Computed values

Crystal; Space group; Case; Functional; Remark; Result
non-crystalline In-Ga oxide of metal composition In:Ga = 3:1; -; O atom (of those within 4 Å) whose 1s level changes most at an O vacancy holding two H (charge 0); HSE06 ΔSCF on r2SCAN geometries; "not checked against measurements; a learned potential made the glass"; "mean shift in O 1s core-electron binding energy (ΔCEBE) across 4 sites, measured from the oxygen average in the defect-free film -0.14 eV; O 1s BE shift vs. the defect-free film's O mean (lowest of 4 sites) -0.44 eV; highest O 1s core-level shift among 4 sites, relative to the mean O 1s binding energy of the defect-free film 0.22 eV; O 1s binding energy shift scatter (1σ, 4 sites) 0.27 eV"
non-crystalline In–Ga–Zn oxide with [In]:[Ga]:[Zn] = 5:1:3; -; "O atom (neighbours Ga at 1.90 Å (which has 5 O), Zn at 2.16 Å (4 O), In at 2.16 Å (5 O), Zn at 2.17 Å (5 O); 2.49 Å from the defect) at an O vacancy (charge +2; the missing O was bonded to 3 In and 1 Ga; nearest metals In at 2.3 Å, In at 2.3 Å, Ga at 2.5 Å, In at 2.6 Å and In at 3.4 Å)"; LAK ΔSCF on r2SCAN geometries; "not checked against measurements; a learned potential made the glass; without the cell's charged background, about 0.2 eV higher per unit of positive charge"; ΔBE(O 1s) relative to the O mean in the defect-free film 0.23 eV
non-crystalline In–Ga–Zn oxide with [In]:[Ga]:[Zn] = 3:1:1; -; "O atom (of a hydroxyl; neighbours In at 2.28 Å (which has 6 O), In at 2.30 Å (6 O), In at 2.31 Å (6 O); H at 0.977 Å; 0.98 Å from the defect) at interstitial H (charge +1; as a hydroxyl; nearest metals In at 2.6 Å, Zn at 2.7 Å, In at 2.7 Å, Ga at 2.7 Å and In at 2.8 Å)"; r2SCAN ΔSCF; "a learned potential made the glass; without the cell's charged background, about 0.2 eV higher per unit of positive charge"; ΔBE(O 1s) relative to the O mean in the defect-free film 2.00 eV
non-crystalline In–Ga–Zn oxide with [In]:[Ga]:[Zn] = 4:2:3; -; "O atom (neighbours Zn at 1.88 Å (which has 4 O), In at 2.12 Å (6 O), In at 2.17 Å (6 O), In at 2.60 Å (5 O); 2.65 Å from the defect) at interstitial H (charge -1; as H on metal; nearest metals In at 1.9 Å, In at 1.9 Å, Zn at 3.5 Å, Zn at 3.5 Å and In at 3.6 Å)"; r2SCAN ΔSCF; "not checked against measurements; a learned potential made the glass; usually not the lowest form at this charge; includes a lasting rearrangement of the glass; without the cell's charged background, about 0.2 eV higher per unit of positive charge"; ΔBE(O 1s) relative to the O mean in the defect-free film -0.71 eV
bare Ru(0001); -; O atom (bonded to H and C) of intact adsorbed tBuCOOH, coverage 0.99 per nm²; PBEsol ΔSCF on r2SCAN+rVV10 geometries; not checked against measurements; core-level O 1s binding-energy shift (relative to O bonded to H and C in gaseous tBuCOOH, after adding the adsorbate-free surface's work function) -1.59 eV
Al₂O₃ film on the GaN(0001) substrate; -; "O atom (bonded to 2 Al at 1.80 to 1.81 Å and 1 Ga at 2.05 Å; 1.5 Å from the defect's centre; 0.8 Å into the amorphous Al2O3 from the interface at the Ga face (0001) of GaN) at an O vacancy (charge +2; 0.8 Å into the amorphous Al2O3 from the interface at the Ga face (0001) of GaN) in a stack"; HSE06 ΔSCF; "atoms' shifts narrowly missed their lab check; one small model of the interface; the glass has partly ordered; includes a wider rearrangement of the stack"; ΔBE(O 1s) vs. the interior mean of defect-free amorphous Al₂O₃ 0.82 eV
monoclinic HfO2; P21/c; La on Hf's site, charge -1, atom: O with 2 Hf at 1.97 to 2.07 Å and 1 La at 2.26 Å, 2.3 Å from the defect; HSE06 ΔSCF on r2SCAN geometries; such values missed their lab check; "O 1s binding energy shift with respect to the corresponding site in the pristine bulk -0.63 eV; ΔEB(O 1s) relative to the perfect-crystal O site average -0.89 eV"
α-cristobalite SiO₂(101) surface with 4.9 single silanol groups per nm²; -; "O atom (in C4H10AlO4; bonded to 2 O) of the adsorbed product of the step O-AlMe(OiPr)* + O3 → O-Al(OiPr)(OOOMe)* (earlier: AlMe2(OiPr) monomer binds at O-H and loses Me as CH4), coverage 0.61 × 10¹⁴ cm⁻²"; r2SCAN ΔSCF on r2SCAN+rVV10 geometries; "not checked against measurements; the product may have lower forms; less sure, as electrons probably drifted into a level that the hole pulls down"; "core-level O 1s binding-energy shift (relative to O bonded to 2 O in gaseous O3) -6.63 eV; final-state (screening) part of the O 1s shift (relative to O bonded to 2 O in gaseous O3) -2.17 eV"
a-Al₂O₃ on a-InGa₃Zn₂O₈; -; "O atom (bonded to 1 Ga at 1.87 Å, 1 Hf at 1.97 Å and 1 Zn at 2.01 Å; bonded to the added Hf; 1.4 Å into the amorphous InGa3Zn2O8 from the interface) at Hf on Ga's site with added H (charge +2; 2.5 Å into the amorphous InGa3Zn2O8 from the interface) in a stack"; HSE06 ΔSCF; "atoms' shifts narrowly missed their lab check; one small model of the interface; includes a wider rearrangement of the stack"; ΔBE(O 1s) vs. the interior mean of defect-free amorphous InGa₃Zn₂O₈ -0.15 eV
adsorbate-free Cu (111) facet; -; O atom (bonded to H and C, and to Cu of the surface) of intact adsorbed iPrOH, coverage 1.14 × 10¹⁴ cm⁻²; r2SCAN ΔSCF on r2SCAN+rVV10 geometries; not checked against measurements; "core-level O 1s binding-energy shift (relative to O bonded to H and C in gaseous iPrOH, after adding the adsorbate-free surface's work function) -0.95 eV; initial-state part of the O 1s shift (relative to O bonded to H and C in gaseous iPrOH, after adding the adsorbate-free surface's work function) 2.02 eV; final-state (screening) part of the O 1s shift (relative to O bonded to H and C in gaseous iPrOH, after adding the adsorbate-free surface's work function) -2.97 eV"
HfO2/SiO2 on Si(001) (model 2); -; "O atom (bonded to 5 Hf at 2.11 to 2.82 Å; 3.6 Å into the amorphous HfO2 from the SiO2/HfO2 interface nearest the channel's lower face) in a stack"; PBEsol ΔSCF on HSE06 geometries; "atoms' shifts narrowly missed their lab check; one small model of the interface; includes this model's interface dipole"; "O 1s binding energy shift with respect to the average peak position within the amorphous SiO₂ on the upper surface of the channel -2.20 eV; initial-state contribution to the O 1s core-level shift relative to the mean line position inside the amorphous SiO₂ on the upper face of the channel -0.73 eV; final-state term of ΔBE(O 1s) vs. avg. BE inside a-SiO₂ on the channel's top side -1.47 eV"
(001)Si/SiO₂ structure (model no. 2); -; "O atom (bonded to 2 Si at 1.60 to 1.74 Å with an angle of 120°; 2.3 Å from the defect's centre; 0.6 Å into the amorphous SiO2 from the interface) at interstitial H (charge -1; at the interface) in a stack"; PBEsol ΔSCF on HSE06 geometries; "atoms' shifts narrowly missed their lab check; one small model of the interface"; "defect-induced shift in the O 1s binding energy of the same atom -1.20 eV; O 1s core-level shift in the initial-state approximation, with respect to the same atom in the absence of the defect -1.02 eV; screening part of the defect-induced O 1s core-level shift (same atom, with vs. without the defect) -0.18 eV"
a-Al₂O₃ on a-InGaZnO₄; -; "O atom (bonded to 1 Al at 1.75 Å, 1 Zn at 1.93 Å and 1 In at 2.05 Å; 0.2 Å into the amorphous InGaZnO4 from the interface) in a stack"; HSE06 ΔSCF; "atoms' shifts narrowly missed their lab check; one small model of the interface"; ΔBE(O 1s) vs. the amorphous InGaZnO₄ interior mean 0.76 eV
TiN(001)/m-ZrO₂(010)/TiN(001) stack with 5.5 extra O atoms per nm²; -; "O atom (bonded to 1 Ti at 2.01 Å and 3 Zr at 2.30 to 2.48 Å; 4.0 Å from the defect's centre; 2.1 Å into the monoclinic ZrO2(010) from the electrode's outer plane) at an O vacancy (2.0 Å into the monoclinic ZrO2(010) from the electrode's outer plane) in a stack"; r2SCAN ΔSCF; "atoms' shifts narrowly missed their lab check; one small model of the interface; includes a wider rearrangement of the stack; atoms move off their sites; the defect has rebonded away from its first site; the shift's zero is unsure by a few tenths of an eV"; BE(O 1s) − mean BE(O 1s in defect-free monoclinic ZrO₂(010), 3–5.5 Å from the metal) -0.58 eV
non-crystalline In–Ga–Zn oxide with [In]:[Ga]:[Zn] = 2:1:1; -; O atom (neighbours Ga at 1.83 Å (which has 4 O), Ga at 1.91 Å (5 O), In at 2.07 Å (6 O)), undefected host, quenched structure no. 6; LAK ΔSCF on r2SCAN geometries; "not checked against measurements; a learned potential made the glass"; ΔBE(O 1s) relative to the O mean in the defect-free film 0.47 eV
InGaZnO₄ (amorphous, 6.9 surface OH per nm²); -; O atom (bonded to Mo, and to Zn of the surface) of intact adsorbed MoO2Cl2, coverage 0.86 × 10¹⁴ cm⁻²; PBEsol ΔSCF on r2SCAN+rVV10 geometries; "not checked against measurements; one small patch, and a learned potential made the glass; the surface is metastable, as it has a lower form; partly dissociated, with a bond stretched by over 18%; at best metastable, as a reacted form is lower; a bond of the surface opens"; O 1s core-level shift (CLS) from the line of O bound to Mo in gas-phase MoO₂Cl₂ -2.63 eV
In₂O₃ with an amorphous structure; -; "O atom (neighbours In at 2.15 Å (which has 5 O), In at 2.16 Å (4 O), In at 2.23 Å (5 O), In at 2.30 Å (7 O); 2.69 Å from the defect) at an O vacancy holding two H (charge 0; as two H on metals; the missing O was bonded to 4 In; nearest metals In at 2.1 Å, In at 2.4 Å, In at 2.7 Å, In at 2.8 Å and In at 3.5 Å)"; HSE06 ΔSCF on r2SCAN geometries; "not checked against measurements; a learned potential made the glass; includes a lasting rearrangement of the glass"; ΔBE(O 1s) relative to the O mean in the defect-free film 0.25 eV
a-HfO₂-coated MoS₂ monolayer; -; "O atom (bonded to 3 Hf at 2.06 to 2.11 Å; 1.5 Å into the amorphous HfO2 from the interface) in a stack"; PBEsol ΔSCF on HSE06+D3(BJ) geometries; "atoms' shifts narrowly missed their lab check; one small model of the interface"; "ΔBE(O 1s) vs. the amorphous HfO₂ interior mean -0.16 eV; initial-state O 1s CLS (vs. a-HfO₂ interior average) -0.06 eV; final-state contribution to the O 1s core-level shift relative to the mean line inside the amorphous HfO₂ -0.10 eV"
clean monoclinic ZrO₂(1̄11) surface; -; "O atom (in HO2; bonded to H and O, and to Zr of the surface) of reacted H2O2 (split into HO2 (on Zr) and H (on O)), coverage 0.75 × 10¹⁴ cm⁻²"; r2SCAN ΔSCF on r2SCAN+rVV10 geometries; "not checked against measurements; other products may be lower; less sure, as electrons probably drifted into a level that the hole pulls down"; "O 1s XPS chemical shift vs. O bonded to both H and O in the free H₂O₂ molecule -2.35 eV; final-state (screening) part of the O 1s shift (relative to O bonded to H and O in gaseous H2O2) -3.02 eV"
Mo(110), with half a layer of O in threefold hollows (2×1); -; O atom (bonded to C and Si, and to Mo of the surface) of intact adsorbed SiMe3(OMe), coverage 0.89 per nm²; RPBE ΔSCF on r2SCAN+rVV10 geometries; "not checked against measurements; at best metastable, as a reacted form is lower"; core-level O 1s binding-energy shift (relative to O bonded to C and Si in gaseous SiMe3(OMe), after adding the adsorbate-free surface's work function) -0.06 eV
ZnO(0001) (wurtzite, hydroxylated, 5.6 bridging OH/nm²); -; O atom (bonded to Mo, and to Zn of the surface) of intact adsorbed MoO2Cl2, coverage 0.92 × 10¹⁴ cm⁻²; r2SCAN ΔSCF on r2SCAN+rVV10 geometries; "not checked against measurements; the slab has an unscreened polarization field; partly dissociated, with a bond stretched by over 18%; a bond of the surface opens"; "O 1s core-level shift (CLS) from the line of O bound to Mo in gas-phase MoO₂Cl₂ -4.49 eV; initial-state contribution to the O 1s core-level shift relative to O bonded to Mo in gas-phase MoO₂Cl₂ -3.01 eV; final-state component ΔE_final of the O 1s shift from O bonded to Mo in MoO₂Cl₂ gas -1.48 eV"
Y₂O₃(111) (bixbyite, hydroxylated, bridging OH: 3.1 nm⁻²); -; "O atom (in ClMoO2; bonded to Mo, and to Y of the surface; one of 2 alike) of the adsorbed product of the step O-H* + MoO2Cl2 → O-MoO2Cl* + HCl, coverage 0.52 × 10¹⁴ cm⁻²"; PBEsol ΔSCF on r2SCAN+rVV10 geometries; "not checked against measurements; the product may have lower forms; less sure, as electrons probably drifted into a level that the hole pulls down"; O 1s core-level shift (CLS) from the line of O bound to Mo in gas-phase MoO₂Cl₂ -2.68 eV
bare Si(100) p(2×2) surface with tilted dimers; -; O atom (bonded to C and Al, and to Si of the surface) of intact adsorbed AlMe2(OiPr), coverage 0.85 × 10¹⁴ cm⁻²; PBEsol ΔSCF on r2SCAN+rVV10 geometries; "not checked against measurements; at best metastable, as a reacted form is lower"; ΔEB(O 1s) relative to gas-phase Al(CH3)2(OiPr) (O bonded to C and Al) 0.69 eV
HfO₂/SiO₂ on Si₀.₇₅Ge₀.₂₅(001) pseudomorphically strained to Si; -; mean line of the regular O atoms inside the amorphous SiO2 on the channel's lower face in a stack; r2SCAN ΔSCF on HSE06 geometries; "one small model of the interface; the alloy is an ordered stand-in; includes this model's interface dipole"; O 1s binding energy shift with respect to the average peak position within the amorphous SiO₂ on the upper surface of the channel 0.04 eV